compound, symmetry, case, method, remark, result
PbSe₃, P2₁/m, -, r2SCAN+rVV10, -, cell volume per atom 29.5 Å³ per atom
VRh (110) surface, Cmmm, -, "RPA, on RPBE's structures", -, ΔE_ads of CO at the RPA level -1.33 eV
Sc₅SbTe₅, C2/m, -, DFT (r2SCAN), -, surface energy γ of the lowest-energy face in its most stable termination 0.36 J/m²
L12 TiPt₃, Pm3̄m, -, DFT (r2SCAN), -, magnetic moment 0.00 μ_B/atom
InGeSb (011̄2) surface, P3̄m1, -, RPBE, "on (01−12), nearest to Ge", "RPBE energy barrier for dissociative chemisorption of CO₂(g) 1.938 eV; E_ads(dissociated CO₂, adjacent fragments, RPBE) 1.65 eV; E_TS for CO₂ dissociation in RPBE 1.94 eV"
CaBi₂Se₄, R3̄m, -, DFT (r2SCAN), -, magnitude of the exchange splitting of the conduction band edge 0.00 eV; CB to CB+1 separation ΔE at the CBM k-point 0.58 eV; minimum splitting between the top two valence bands near the VBM 0.88 eV; m_h* along the lightest direction 0.30 m0; m_h* along the heaviest direction 0.74 m0; absolute VBM offset between spin channels 0.00 eV
Cd2Ge2Sb3P, C2, -, hybrid DFT (HSE06), -, calculated E_g (direct) 0.44 eV; calculated band-gap energy (incl. SOC) 0.32 eV
CdAlAsSe, R3m, P on Se's site, "r2SCAN+rVV10, against HSE06's band edges", -, acceptor level position above E_v 0.50 eV; deepest defect level measured from the nearest band edge 0.50 eV
V₂CrRe (100) surface, Fm3̄m, -, DFT (r2SCAN), -, surface energy σ 3.17 J/m²
Y₁₂Pd₅In (100) surface, Immm, -, DFT (r2SCAN), -, surface energy σ 1.09 J/m²
Mg7CdAl8O8N8, P1, -, hybrid DFT (HSE06), -, calculated band-gap energy (incl. SOC) 3.85 eV; density 3.39 g/cm3; energy relative to the most stable decomposition products 107 meV atom⁻¹
NdAu₂Sn, P6₃/mmc, -, DFT (r2SCAN), -, cell volume per atom 23.2 Å³ per atom